DFT results

CoK5SeO2 in No. 123
functional: MACE-MPA-0 (machine-learned potential)
shear modulus (Hill average): 8.56 GPa
Young's modulus (Hill average): 22.50 GPa
elastic constant C11: 34.73 GPa
elastic constant C12: 4.60 GPa
elastic constant C13: 13.14 GPa
elastic constant C33: 61.36 GPa

SnZrCa2O6 in No. 6
functional: SevenNet-l3i5 (machine-learned potential)
shear modulus (Hill average): 43.42 GPa
Young's modulus (Hill average): 115.8 GPa
Poisson's ratio (Hill average): 0.333
longitudinal speed of sound in a polycrystal: 6.219 km/s
transverse speed of sound in a polycrystal: 3.109 km/s
elastic Debye temperature: 428.1 K

A15 Ta3Au in Pm-3n
functional: PET-MAD-S 1.6 (machine-learned potential)
shear modulus (Hill average): 58.53 GPa
Young's modulus (Hill average): 157.6 GPa
elastic constant C11: 310.1 GPa
elastic constant C12: 100.9 GPa
elastic constant C44: 38.85 GPa
Poisson's ratio (Hill average): 0.346

Ga5CoLa3 in No. 189
functional: PET-OMat-S (machine-learned potential)
shear modulus (Hill average): 30.53 GPa
Young's modulus (Hill average): 78.80 GPa
elastic constant C11: 83.94 GPa
elastic constant C12: 45.87 GPa
elastic constant C13: 50.03 GPa
elastic constant C33: 111.2 GPa